Cd8S7Se (R3m, no. 160), neutral interstitial H (H_i), 48-atom cell; r²SCAN; maximum displacement of a host atom from its unrelaxed position: 0.411 Å
Sc2AgSi2 (P4/mbm, no. 127), neutral interstitial Xe (Xe_i), 30-atom cell; r²SCAN; maximum displacement of a host atom from its unrelaxed position: 0.901 Å
Ta4CN (C2/m, no. 12), neutral N self-interstitial (N_i), 36-atom cell; r²SCAN; maximum displacement of a host atom from its unrelaxed position: 0.142 Å
Sc3RuCoGa4 (P3), neutral Co interstitial, 27-atom cell; r²SCAN; maximum displacement of a host atom from its unrelaxed position: 0.317 Å
HfWMo2Si8 (Cmmm, no. 65), neutral interstitial H (H_i), 24-atom cell; r²SCAN; maximum displacement of a host atom from its unrelaxed position: 0.094 Å
H2CuFe2As2O10 (P-1, no. 2), neutral Cu self-interstitial (Cu_i), 34-atom cell; r²SCAN (remark: not the ground state); maximum displacement of a host atom from its unrelaxed position: 0.137 Å
TlAlMo2O8 (P-3m1), neutral Ar interstitial, 36-atom cell; r²SCAN; maximum displacement of a host atom from its unrelaxed position: 0.108 Å
Hf2Ta2C3 (P-1, no. 2), neutral Hf self-interstitial (Hf_i), 35-atom cell; r²SCAN; maximum displacement of a host atom from its unrelaxed position: 0.482 Å
Y2Pt6P (C2/m, no. 12), neutral Pt vacancy defect (VPt) (next to 1 P), 36-atom cell; r²SCAN; maximum displacement of a host atom from its unrelaxed position: 0.121 Å
LaRhGa6 (P4/mmm, no. 123), neutral interstitial Ar (Ar_i), 32-atom cell; r²SCAN; maximum displacement of a host atom from its unrelaxed position: 0.211 Å
Ca3FeN3 (P63/m, no. 176), neutral Ca self-interstitial (Ca_i), 28-atom cell; r²SCAN; maximum displacement of a host atom from its unrelaxed position: 0.295 Å
MoSi2O6 (C2/c, no. 15), neutral interstitial Cu (Cu_i), 36-atom cell; PBEsol; maximum displacement of a host atom from its unrelaxed position: 0.149 Å
Ta2VMoC2 (P3m1), neutral Mo interstitial, 24-atom cell; r²SCAN; maximum displacement of a host atom from its unrelaxed position: 2.017 Å
Mg3Zn4O7 (C2, no. 5), neutral O self-interstitial (O_i), 28-atom cell; r²SCAN; maximum displacement of a host atom from its unrelaxed position: 0.677 Å
YRhGe (Pnma, no. 62), neutral interstitial H (H_i), 24-atom cell; r²SCAN; maximum displacement of a host atom from its unrelaxed position: 0.102 Å
TlCrOsO6 (P312, no. 149), neutral Cr self-interstitial (Cr_i), 27-atom cell; PBEsol; maximum displacement of a host atom from its unrelaxed position: 0.276 Å
Pb7S3Se3Te (P1, no. 1), neutral Te self-interstitial (Te_i), 28-atom cell; HSE06; maximum displacement of a host atom from its unrelaxed position: 1.460 Å
KNaTeBr6 (P312, no. 149), neutral Br self-interstitial (Br_i), 27-atom cell; r²SCAN; maximum displacement of a host atom from its unrelaxed position: 1.305 Å
GeSi6C6Sn (Cm, no. 8), neutral Sn self-interstitial (Sn_i), 28-atom cell; r²SCAN; maximum displacement of a host atom from its unrelaxed position: 1.683 Å
In2Al5AsSb6 (Imm2, no. 44), neutral interstitial O (O_i), 28-atom cell; HSE06; maximum displacement of a host atom from its unrelaxed position: 0.567 Å
Mg3Ir2RhIn3 (P-62m), neutral B interstitial, 27-atom cell; r²SCAN; maximum displacement of a host atom from its unrelaxed position: 0.338 Å
Cu2HgO4 (I41/amd, no. 141), neutral interstitial H (H_i), 28-atom cell; r²SCAN; maximum displacement of a host atom from its unrelaxed position: 0.532 Å